First-principles data

Q: What does PBEsol on rescaled r²SCAN geometries give for a freestanding 0.45-nm-diameter nanowire oriented along the [001] direction of Ru₂Si (space group Pnma, orthorhombic) (9-atom Ru₆Si₃ repeat unit) (remark: partly reconstructed from the ideal cut)?
A: The density of states at the Fermi level is 0.955 states/(eV atom).

Task: estimate the DFT-LDA result for HfO₂:Ga,Nb (12.5 and 12.5 cat%, respectively) in the monoclinic P21/c phase (unstressed, disorder represented by a single Hf₂₄Ga₄Nb₄O₆₄ quasirandom cell).
Answer: direction-averaged clamped-strain static permittivity 19.7, smallest principal component of the clamped static dielectric tensor 16.2, intermediate principal low-frequency dielectric constant at constant strain, ionic plus electronic 20.5 and highest principal component of the static clamped-strain permittivity 22.3

Task: estimate the DFT-LDA result for a rutile cell of 16 TiO₂ formula units with 2 Ti replaced with Al and 1 O atom removed (lowest-energy config. found, (100) film strained to match RuO₂, s.g. P1, ideal rutile axes, monodomain, 0 K, const. strain) (remark: the same calculation in r2SCAN+rVV10 missed its lab check; the rutile cell can't hold a distortion that may lower it; the cell is polar, so this may be a frozen ferroelectric's response; r2SCAN+rVV10 missed a lab check of how strain shifts anatase's soft mode; undoped rutile TiO2 comes out much too soft).
Answer: electric-field-induced polarisation at 1 MV/cm along the softer of the two film-normal directions 6.20 μC/cm² and energy density ∫E dP on charging to 1 MV/cm in the softer of the two out-of-plane directions 3.08 J/cm³

Task: estimate the DD-RSH-CAM result for N on the S site in wurtzite cadmium monosulfide (space group P6₃mc, hexagonal) (remark: this method missed its lab check).
Answer: (3+/2+) CTL above the VBM 0.53 eV, (3+/2+) CTL below the CBM 2.28 eV, acceptor ionization energy (0/-) 1.17 eV and (0/-) CTL below the CBM 1.64 eV

Q: What does HSE06 hybrid DFT give for an interstitial Fe atom in alpha-quartz silicon(IV) oxide (space group P3₂21, trigonal) (lowest-energy configuration for each charge state) (remark: the supercell may bias an open shell's anisotropy; not checked against measurements)?
A: The lowest principal value of the defect elastic dipole, q = +1, Fermi energy at the valence-band maximum (expansion positive) is 1.0 eV, the middle principal elastic dipole moment at charge +1, Fermi level at VBM (sign convention: positive expands the crystal) is 1.5 eV and the largest principal value of the elastic dipole tensor in charge state +1 with the Fermi level at the VBM (positive for lattice expansion) is 4.5 eV.

Task: estimate the RPBE//rev-vdW-DF2 result for decomposition of adsorbed CH₃N(CH₂)NH₂ to adsorbed CH₃NCH₂ and adsorbed NH₂ on the Mo(110) surface (remark: not checked against measurements).
Answer: surface reaction energy ΔE, each adsorbate in its own cell -2.34 eV

Q: What does rev-vdW-DF2//r²SCAN+rVV10 give for the reaction O-AlMe(OiPr)* + O3 → O-Al(OiPr)(OOOMe)* (oxidant's insertion; following O-H* + AlMe2(OiPr) → O-AlMe(OiPr)* + CH4; the grafted Al is bonded to one O and one OH of the surface) on hydroxylated (0001) surface of α-Al₂O₃ with a bridging OH density of 15.3 nm⁻² (A = 1.37 nm² per surface cell) (remark: not checked against measurements)?
A: The product energy referenced to the separated reactants is -3.28 eV and the reaction energy at the most stable site found, from separated reactants to product is -3.39 eV.

Task: estimate the DLPNO-CCSD(T)/CBS//B3LYP-D4 plus ωB97M-V/SMD solvation result for the acid hydrolysis of the Si–Cl bond in SiH(SiH₃)₂–Cl (a cluster model of halogen-etched silicon) by H₃O⁺ in aqueous solution (extra explicit H2O: 3, etchant: 1 mol/L, pathway: direct, no adduct) (remark: this method missed its lab check; probably too high, as the hydronium must stay beside the bond).
Answer: ΔG(separated reactants → reactant complex) at 25 °C 39.9 kJ/mol, ΔG(separated reactants → TS, 25 °C) for concerted Si–O formation and Si–Cl cleavage 113.1 kJ/mol and ΔG(separated reactants → product complex) at 25 °C 70.8 kJ/mol

Task: estimate the optB88-vdW//rev-vdW-DF2 result for the reaction CoCp(CO)2* → CoCp(CO)* + CO* on Co(0001) (remark: this method puts whole depositions too far uphill).
Answer: surface reaction energy ΔE, each adsorbate in its own cell -0.33 eV

Q: What does optB88-vdW//rev-vdW-DF2 give for the reaction Ir(Cp)* + O* → Ir* + cyclo[CH(O)CHCHCHCH]* on Ir(211) (remark: this method puts whole depositions too far uphill)?
A: The surface reaction energy ΔE, each adsorbate in its own cell is 0.86 eV.

Q: What does HSE06 hybrid DFT give for interstitial oxygen in amorphous indium gallium oxide (In:Ga = 3:1) (site average, EF at the conduction-band edge, referenced to ½O₂) (remark: a learned potential made the glass; not checked against measurements, and a related check on crystals missed)?
A: The defect formation energy E^f[X^q] for q = 0 is 0.95 eV and the defect formation energy E^f[X^q] for q = -2 is -0.27 eV.

Task: estimate the transition-state theory on ωB97M-V//r²SCAN+rVV10 result for (diethylamino)trimethylsilane adsorbed on amorphous Si₃N₄ with 4.3×10¹⁴ cm⁻² NH₂ and 4.3×10¹⁴ cm⁻² NH (1.16 nm² supercell, gas pressure 10 Pa) (remark: not checked against measurements; one patch of a glass that a learned potential made; the slab has a lower form).
Answer: base-10 logarithm of the equilibrium fractional coverage of the intact adsorbate at 250 °C, without reactions -6.1